Formula, Theory, "Transmission coefficient κ (Eckart tunneling, highest TS, 100 °C)", "Transmission coefficient κ (Eckart tunneling, highest TS, 200 °C)", "Transmission coefficient κ (Eckart tunneling, highest TS, 300 °C)", "Transmission coefficient κ (Eckart tunneling, highest TS, 400 °C)"
the gas-phase addition MoOCl3 + N2H4 → Mo(NH2NH)(OH)Cl3, ωB97M-V//ωB97X-D3(BJ), 11, 3.8, 2.4, 1.9
gas-phase abstraction Mo(PhMe)2 + OH → Mo(cyclo[C(CH2)CHCHCHCHCH])(PhMe) + H2O, ωB97M-V//ωB97X-D3(BJ), 1, 1, 1, 1
metathesis reaction SiH₂I₂ + SiCl₄ → SiHClI₂ + SiHCl₃ in the gas phase, ωB97M-V//ωB97X-D3(BJ), 1, 1, 1, 1
protonolysis reaction Rh(CH₂CHCH₂)(CO)₂(g) + CH₃SH(g) → Rh(CH₃S)(CO)₂(g) + CH₃CHCH₂(g), ωB97M-V//ωB97X-D3(BJ), 2.2, 1.6, 1.4, 1.3
abstraction Zn(CH₃)₂(g) + Cl(g) → Zn(CH₂)(CH₃)(g) + HCl(g), ωB97M-V//ωB97X-D3(BJ), 1, 1, 1, 1
protonolysis reaction Sn(CH₃)₃(NH₂)(g) + NH₃(g) → Sn(CH₃)₂(NH₂)₂(g) + CH₄(g), ωB97M-V//ωB97X-D3(BJ), 3.1, 1.9, 1.5, 1.4
metathesis reaction MoI₄ + SiH(CH₃)₃ → MoHI₃ + SiI(CH₃)₃ in the gas phase, ωB97M-V//ωB97X-D3(BJ), 1, 1, 1, 1
metathesis reaction Pt(CH₃)₂F₄ + Al(CH₃)₃ → Pt(CH₃)₃F₃ + Al(CH₃)₂F in the gas phase, ωB97M-V//ωB97X-D3(BJ), 1, 1, 1, 1
gas-phase protolysis Nb((CH3)3CN)(N(CH3)2)3 + CH3OH → Nb((CH3)3CN)(N(CH3)2)2(CH3O) + HN(CH3)2, ωB97M-V//ωB97X-D3(BJ), 1, 1, 1, 1
insertion GeH₄(g) + SiHCl(g) → GeH₃SiH₂Cl(g), ωB97M-V//ωB97X-D3(BJ), 1.2, 1.1, 1.1, 1
the gas-phase protolysis ZrF4 + HN(CH3)2 → Zr(N(CH3)2)F3 + HF, ωB97M-V//ωB97X-D3(BJ), 1, 1, 1, 1
the gas-phase ligand exchange GeCl4 + In(CH3)3 → GeCl3CH3 + In(CH3)2Cl, ωB97M-V//ωB97X-D3(BJ), 1, 1, 1, 1
metathesis reaction MoO(CH₃)Cl₃ + Al(CH₃)₃ → MoO(CH₃)₂Cl₂ + Al(CH₃)₂Cl in the gas phase, ωB97M-V//ωB97X-D3(BJ), 1, 1, 1, 1
metathesis reaction Si(CH₂CH₃)₂(CH₃)₂ + Zn(C₂H₅)₂ → Si(CH₂CH₃)₃(CH₃) + Zn(C₂H₅)(CH₃) in the gas phase, ωB97M-V//ωB97X-D3(BJ), 1, 1, 1, 1
vapor-phase oxidative addition (OA) step Ru(CH₂CHCH₂)₂ + SiH₂Cl₂ → Ru(CH₂CHCH₂)₂(SiH₂Cl)Cl, ωB97M-V//ωB97X-D3(BJ), 1, 1, 1, 1
gas-phase protonolysis CpIn + N₂H₄ → In(NH₂NH) + CpH, ωB97M-V//ωB97X-D3(BJ), 1, 1, 1, 1
metathesis reaction SiH₂(OCH₃)₂ + BH₃ → SiH₃OCH₃ + BH₂OCH₃ in the gas phase, ωB97M-V//ωB97X-D3(BJ), 1, 1, 1, 1
the gas-phase protolysis TaBr2Cl3 + HCl → TaBrCl4 + HBr, ωB97M-V//ωB97X-D3(BJ), 1.2, 1.1, 1.1, 1.1
protonolysis reaction SiCl(CH₃)(OH)₂(g) + H₂O(g) → SiCl(OH)₃(g) + CH₄(g), ωB97M-V//ωB97X-D3(BJ), 2.8, 1.8, 1.5, 1.3
bimolecular gas-phase exchange reaction SiH₃N(CH₃)₂ + In(CH₃)₃ → SiH₂(CH₃)(N(CH₃)₂) + InH(CH₃)₂, ωB97M-V//ωB97X-D3(BJ), 1, 1, 1, 1
protonolysis reaction WO(OH)Cl₃(g) + H₂O(g) → WO(OH)₂Cl₂(g) + HCl(g), ωB97M-V//ωB97X-D3(BJ), 1.2, 1.1, 1.1, 1.1
protonolysis reaction Ta(CH₃O)Cl₄(g) + CH₃OH(g) → Ta(CH₃O)₂Cl₃(g) + HCl(g), ωB97M-V//ωB97X-D3(BJ), 1, 1, 1, 1
metathesis reaction Al(C₂H₅)₂Cl + Zn(C₂H₅)₂ → Al(C₂H₅)₃ + Zn(C₂H₅)Cl in the gas phase, ωB97M-V//ωB97X-D3(BJ), 1, 1, 1, 1
abstraction Ta(CH₃O)₅(g) + CH₃(g) → Ta(CH₃O)₄(HCHO)(g) + CH₄(g), ωB97M-V//ωB97X-D3(BJ), 9, 3.6, 2.4, 1.9